When FeGeOTe (#57) is calculated with r²SCAN+rVV10 shifted to the HSE06 gap, the refractive index at 589 nm (along a) is 3.41, the refractive index at 589 nm (along b) is 6.22 and the refractive index at 589 nm (along c) is 6.67.
We ran r²SCAN+rVV10 shifted to the HSE06 gap on K4BiF (Cmcm) and found that its refractive index at 589 nm (along a) is 2.72, its refractive index at 589 nm (along b) is 3.12 and its refractive index at 589 nm (along c) is 3.07.
When LiPbNpO5 (#15) is calculated with r²SCAN shifted to the HSE06 gap, the refractive index at 589 nm (at 52° from a) is 2.13, the refractive index at 589 nm (along b) is 2.25 and the refractive index at 589 nm (at 26° from c) is 2.29.
When Pt3P2S8 (#164) is calculated with r²SCAN shifted to the HSE06 gap with spin–orbit coupling, the refractive index at 589 nm (across c) is 2.64 and the refractive index at 589 nm (along c) is 2.78.
When Li4NI (#57) is calculated with r²SCAN shifted to the HSE06 gap, the refractive index at 589 nm (along a) is 2.15, the refractive index at 589 nm (along b) is 2.12 and the refractive index at 589 nm (along c) is 2.14.
When Na4Li5(BO3)3 (#15) is calculated with r²SCAN shifted to the HSE06 gap, the refractive index at 589 nm (at 33° from a) is 1.55, the refractive index at 589 nm (along b) is 1.55 and the refractive index at 589 nm (at 16° from c) is 1.57.
We ran r²SCAN+rVV10 shifted to the HSE06 gap on ClO2F (#9) and found that its refractive index at 589 nm (perpendicular to the ab plane) is 1.46, its refractive index at 589 nm (along a) is 1.75 and its refractive index at 589 nm (along b) is 1.79.
We ran r²SCAN+rVV10 shifted to the HSE06 gap on HoY2Ag3S6 (#12) and found that its refractive index at 589 nm (at 37° from c) is 2.62, its refractive index at 589 nm (along b) is 2.76 and its refractive index at 589 nm (at 47° from a) is 2.76.